compound  symmetry  functional  net magnetic moment [μB per atom]
rhombohedral Sr<sub>2</sub>Gd<sub>2</sub>O<sub>5</sub>  R-3m  r2SCAN  0.00
orthorhombic Ba<sub>3</sub>BiSnO<sub>4</sub>  Pmmn  r2SCAN  0.00
orthorhombic LaNbO<sub>3</sub>  Pbca  r2SCAN  0.00
SrAl12O19  P63/mmc  r2SCAN  0.00